Simulation summary

K$_{4}$ZnP$_{2}$ (#20), biaxially strained by +3% in the (001) plane; DFT-PBEsol; conduction-band effective mass: 0.24 mₑ
Tl$_{3}$B$_{2}$Ta$_{2}$NbO$_{12}$ (#38); DFT-r2SCAN; conduction-band effective mass: 0.73 mₑ
AuAlO2 (R-3m); DFT-PBE; conduction-band effective mass: 0.52 mₑ
SnGe4Te5 (Cm), +2.4% biaxial strain in the (001) plane; GLLB-SC; conduction-band effective mass: 0.22 mₑ
AlTaCl$_{8}$ (#3); PBE+D3(BJ) (remark: doubtful); conduction-band effective mass: 4.24 mₑ
TlGaF$_{4}$ (#119); DFT (LDA); conduction-band effective mass: 0.50 mₑ
CsPbBr$_{2}$Cl (#123), biaxially strained by +1.6% in the (100) plane; DFT-r2SCAN; conduction-band effective mass: 0.25 mₑ
K$_{2}$Au$_{4}$CdS$_{4}$ (#72), biaxially strained by +0.5% in the (010) plane; DFT-PBE (remark: doubtful); conduction-band effective mass: 0.50 mₑ
NbVO$_{5}$ (#8), (001) biaxial strain, ε$_{∥}$ = -3.6%, ε$_{⊥}$ = 0; DFT-PBEsol; conduction-band effective mass: 1.36 mₑ
CdBiO$_{2}$Cl (#11), ε_[001] = +1%, uniaxial; PBE+D3(BJ); conduction-band effective mass: 0.67 mₑ
HfGeO$_{4}$ (#30); DFT-PBE; conduction-band effective mass: 0.50 mₑ
zincblende AlP (#216), biaxially strained by +0.8% in the (111) plane; DFT-PBE; conduction-band effective mass: 0.34 mₑ
YSc2GaN4 (P4/mmm), +0.75% biaxial strain in the (001) plane; DFT-PBE; conduction-band effective mass: 0.23 mₑ
MgB2Cl8 (P-3m1); PBEsol+D3(BJ); conduction-band effective mass: 0.74 mₑ
Al3InO6 (R3); mBJ; conduction-band effective mass: 0.41 mₑ
Sc2CoIrO6 (C2/m); optB88-vdW (remark: doubtful); conduction-band effective mass: 2.93 mₑ
In2Al3As5 (C2), -2% biaxial strain in the (001) plane; PBE+D3(BJ); conduction-band effective mass: 0.07 mₑ
CdHgZn$_{2}$S$_{4}$ (#8); TPSS; conduction-band effective mass: 0.13 mₑ
HfTi$_{3}$O$_{8}$ (#12), shear strain of +2.4% between the [001] and [010] directions; GFN1-xTB (tight binding) (remark: doubtful); conduction-band effective mass: 1.31 mₑ
WS2, sheet, -0.5% biaxial strain in its plane; DFT-PBE; conduction-band effective mass: 0.31 mₑ
HgCd3S4 (Pm), at 4.5 GPa; DFT-r2SCAN; conduction-band effective mass: 0.13 mₑ
6H-SiC (P63mc), +1.5% biaxial strain in the (0001) plane; GFN1-xTB (tight binding); conduction-band effective mass: 0.61 mₑ; vs observed: unstrained SiC (6H, P63mc): electron mass = 0.61 m_e
BiTaO$_{4}$ (#88), at the lattice parameters of BiVO$_{4}$; WC; conduction-band effective mass: 1.01 mₑ
Sc$_{2}$Ge$_{2}$Se$_{5}$ (#164); r²SCAN+rVV10; conduction-band effective mass: 0.28 mₑ